Computed values

| Compound | Symmetry | System | Functional | Remark | Isotropic hyperfine interaction with the ²⁹Si nucleus [MHz] | ²⁹Si dipolar hyperfine coupling T (A∥ = a_iso + 2T) [MHz] |
|---|---|---|---|---|---|---|
| diamond cubic elemental silicon | Fd-3m, no. 227 | (F(i) + Se(Si)) complex, charge 0, spin 1/2, about Cs symmetry, nucleus: Si with 4 Si at 2.36 Å, 4.46 Å from the atom with the most spin, mean of 6 alike | DD-PBE0 on HSE06 geometries | probably depends on the cell's size; sensitive to the k-mesh; the isotropic part lacks core polarization | -19.5 | -0.11 |
| 4H-carborundum | P6_3mc, no. 186 | vanadium substitutional on silicon complexed with a boron substitutional on carbon, 4H polytype, charge -1, spin 1/2, on the quasi-cubic site of C and the quasi-cubic site of Si, about Cs symmetry, nucleus: Si with 4 C at 1.86 to 1.89 Å, 3.11 Å from the atom with the most spin, mean of 2 alike | DD-PBE0 on HSE06 geometries | a mean over unlike nuclei or directions; sensitive to the k-mesh; the isotropic part lacks core polarization | -35.0 | -1.57 |